{"compound": "Mo3Al", "space_group": "Pm-3n", "system": "B trapped at a vacancy of Al, B next to 12 Mo, including the vacancy's formation, B taken from α-rhombohedral B, removed Al referred to the pure element", "method": "r2SCAN", "remark": "not checked against measurements", "solution energy without ZPE correction [eV]": 1.87}
{"compound": "VN", "space_group": "P-6m2, hexagonal", "system": "F in an interstitial position, most stable site, F next to 3 V and 6 N, F taken from F2 gas", "method": "r2SCAN", "remark": "not checked against measurements", "solution energy without ZPE correction [eV]": 1.92, "heat of solution with zero-point correction [eV]": 2.01}
{"compound": "AlTi2N", "space_group": "P63/mmc, hexagonal", "system": "Zn substituting for N", "method": "r2SCAN", "remark": "not checked against measurements", "heat of solution of zinc (references: bulk Zn, N2) [eV]": 7.74}
{"compound": "amorphous LaAlO3", "system": "one Ne atom, at one cell's lowest site, centred 2.56 Å from the nearest atom of the undisturbed glass, closest contact Ne to O 2.64 Å", "method": "r2SCAN+rVV10", "remark": "not checked against measurements; a learned potential made the glass", "insertion energy (from the gas phase, negative when bound) [eV]": 0.26, "ZPE correction to the solution energy [eV]": 0.03}
{"compound": "RhSi", "space_group": "Pnma", "system": "Nb on Rh's site, rich limits set by the pure elements or spontaneous vacancies, ignoring other compounds", "method": "PBEsol on r2SCAN geometries", "remark": "not checked against measurements; may not be converged with the cell's size", "solution energy of Nb under Rh-rich conditions, relative to bulk Nb [eV]": 1.98, "solution energy of Nb under Si-rich conditions, relative to bulk Nb [eV]": 0.21}
{"compound": "TiSi2", "space_group": "Cmcm", "system": "Sb on Ti's site", "method": "r2SCAN", "remark": "not checked against measurements", "dissolution energy of Sb with elemental bulk Sb and Ti as reference states [eV]": 6.74}
{"compound": "TaSi2", "space_group": "P6222, hexagonal", "system": "S in an interstitial position, most stable site, S taken from S2 gas", "method": "RPBE on rescaled r2SCAN geometries", "remark": "not checked against measurements", "solution energy without ZPE correction [eV]": 4.68, "energy of solution corrected for zero-point vibrations using r2SCAN frequencies [eV]": 4.72}
{"compound": "Ta2N", "space_group": "P-31m", "system": "C trapped at a vacancy of N, the lowest of the inequivalent N sites, C next to 6 Ta, including the vacancy's formation, C taken from CH4 with release of H2, removed N referred to the pure element", "method": "r2SCAN", "remark": "not checked against measurements", "solution energy without ZPE correction [eV]": 2.10, "heat of solution with zero-point correction [eV]": 1.56}
{"compound": "Ni3Si", "space_group": "Pm-3m, cubic", "system": "Os substituting for Si", "method": "RPBE on r2SCAN geometries", "remark": "not checked against measurements", "dissolution energy of Os with elemental bulk Os and Si as reference states [eV]": 2.99}
{"compound": "AlRh", "space_group": "Pm-3m, cubic", "system": "Ti substituting for Al", "method": "r2SCAN", "remark": "not checked against measurements", "dissolution energy of Ti with elemental bulk Ti and Al as reference states [eV]": 0.48}
{"compound": "NbN", "space_group": "P-6m2, hexagonal", "system": "Mn in an interstitial position", "method": "optB86b-vdW on r2SCAN geometries", "remark": "not checked against measurements", "E_sol(Mn) vs. bulk Mn [eV]": 6.62}